In the lab, CoFe (Pm-3m) shows an ordered moment of 3 μB (B2, for Fe, ordered alloy, approximate value, polarised neutron diffraction).
Task: estimate the DFT (PBE) result for B2 CoFe [Pm-3m].
Answer: N(E) within ~0.2 eV of E_F 0.721 states/eV per atom, spin polarization near the Fermi level -62.50 % and largest single-site spin moment (m_max) 2.745 μ_B

Task: estimate the PET-OMat-S (machine-learned potential) result for MnNiPb2Y2 [P-4m2, tetragonal].
Answer: C44 22.02 GPa

Task: estimate the r2SCAN+rVV10 result for Cl8ScTa [P2, monoclinic] (remark: doubtful).
Answer: hole effective mass (harmonic mean over directions) 2.113 m₀

Task: estimate the DFT (PBE) result for Ge2HfO8Zr [I-4, tetragonal] (under biaxial strain of +2% in the (100) plane, other dimensions fixed).
Answer: mean nearest-neighbour (NN) spacing 1.875 angstrom, shortest Ge–neighbor distance in the first coordination shell 1.818 angstrom and longest center-to-vertex distance in the Ge coordination polyhedron 1.822 angstrom

Q: What does DFT (PBEsol) give for Bi2KLiO6 [R32, rhombohedral] (under 3 GPa)?
A: The average volume per atom is 13.2 Å^3/atom.

Task: estimate the PBE+D3(BJ) result for β-indium monoselenide [P63/mmc, hexagonal].
Answer: C13 12.67 GPa, C33 39.28 GPa, C44 9.04 GPa and Poisson's ratio from the Hill-averaged bulk and shear moduli 0.276

Experimentally, LiFeO2 (cubic, Fm-3m) has a density of 4.368 g/cm³ (single crystal).
Q: What does DFT (PBE) give for LiFeO2 [P63mc] (remark: not the ground state)?
A: The unit-cell edge length a is 2.940 angstrom, the c lattice constant is 10.03 angstrom, the density ρ is 4.192 g/cm^3, the mean nearest-neighbour (NN) spacing is 2.065 angstrom, the shortest Fe–neighbor distance in the first coordination shell is 2.050 angstrom and the longest center-to-vertex distance in the Fe coordination polyhedron is 2.059 angstrom.

Task: estimate the DFT (PBEsol) result for HgPbSe2 [P3m1].
Answer: E_form -0.23 eV per atom

Task: estimate the hybrid DFT (HSE06) result for a two-dimensional crystal of tungsten dioxide.
Answer: calculated E_g^dir 2.739 eV

Task: estimate the DFT-LDA result for PZT 50/50 [P4/mmm, tetragonal].
Answer: calculated E_g^dir 1.641 eV

Q: What does PBE+U give for GdMg2Ni8Y [R3m, rhombohedral]?
A: The E_form is -0.38 eV per atom.

Q: What does PW91 give for Al3AuGd [I4mm, tetragonal]?
A: The largest single-site spin moment (m_max) is 6.951 μ_B.

Task: estimate the DFT (PBE) result for CuNi [C2/m, monoclinic] (shear strain of +2.4% between the [001] and [010] directions).
Answer: magnetic moment 0.09 μB per atom

Task: estimate the WC result for PdPt [R-3m].
Answer: N(E) within ~0.2 eV of E_F 1.761 states/eV per atom and average Fermi velocity 3.615 10⁵ m/s

Task: estimate the DFT (PBE) result for B4PSb3 [Cm, monoclinic].
Answer: calculated electronic band gap 0.43 eV

Task: estimate the SCAN result for MnFeAuAl [F-43m].
Answer: average Fermi velocity 4.903 10⁵ m/s and largest single-site spin moment (m_max) 3.451 μ_B

Task: estimate the vdW-DF-cx result for Al3GaS6 [R-3, rhombohedral].
Answer: calculated E_g^dir 1.344 eV

Task: estimate the hybrid DFT (HSE06) result for BiN2Sc [C2/m, monoclinic].
Answer: calculated E_g^dir 1.281 eV

In experiments on unstrained BiTaO4 (phase not stated), the density is 9.149 g/cm³ (from XRD lattice parameters).
Task: estimate the DFT (PBEsol) result for bismuth tantalate [I41/amd, tetragonal] (-3% uniaxial deformation along [001]).
Answer: unit-cell edge length a 7.527 angstrom, c lattice constant 6.560 angstrom, density ρ 8.111 g/cm^3, mean nearest-neighbour (NN) spacing 1.939 angstrom, shortest O–neighbor distance in the first coordination shell 1.850 angstrom and longest center-to-vertex distance in the O coordination polyhedron 1.850 angstrom

Task: estimate the SevenNet-l3i5+D3(BJ) (machine-learned potential) result for Sc4GeO8 [C2/m].
Answer: E_form -3.09 eV per atom

Task: estimate the DFT (PBEsol) result for tetragonal BTO [P4mm, tetragonal] (biaxially strained by -1% in the (001) plane).
Answer: E(ε) − E(0) 2.546 meV/atom and mean biaxial stress (tension positive) -3.108 GPa

Task: estimate the DFT (PBEsol) result for Fe3GaC [Pm-3m] (remark: without LO-TO splitting).
Answer: highest optical phonon frequency at Γ 699 cm^-1

Q: What does DFT (PBE) give for LiScY6 [P-6m2, hexagonal]?
A: The average volume per atom is 30.2 Å^3/atom.

Task: estimate the DFT (PBEsol) result for O6Pb2SnZr [Pmm2, orthorhombic].
Answer: calculated electronic band gap 2.67 eV